Simulation summary

Fe3PtPd2 (Pmmm), (110) facet, 6.5 Å film | HSE06 | net moment: 1.8 μB/atom
Cs2CrF6 (Fm-3m) | PBEsol+SOC | net moment: 0.2 μB/atom
HoH2O2Cl (P21/m) | HISS | net moment: 0.7 μB/atom
YFeGe (I4/mmm) | LDA | net moment: 0.0 μB/atom
Fe4Co3 (R-3m), (0001) surface, 5.7 Å film | PBEsol | net moment: 2.3 μB/atom
TaCo4Al3 (I4/mmm), (100) facet, 4.1 Å film | r²SCAN+rVV10 | net moment: 0.5 μB/atom
MnAgCuAl (F-43m) | r2SCAN | net moment: 0.9 μB/atom
V2NbMoTe8 (Pmm2) | LDA | net moment: 0.1 μB/atom
Mn2Au4Pd3 (C2/m) | r²SCAN+rVV10 (remark: not the ground state) | net moment: 1.0 μB/atom
Co5Ni2, thin (001)-oriented layer, about 11 Å thick ({210} on the underlying cubic axes), with Ru for the outermost Co | HISS (remark: doubtful: the run may have ended in a false, metastable or unconverged electronic or spin state) | net moment: 1.7 μB/atom
MnRuRh2Ga2 (Cm) | PBEsol | net moment: 0.6 μB/atom
ordered NpAs0.25P0.75 (Im-3m) | HSE06 | net moment: 1.9 μB/atom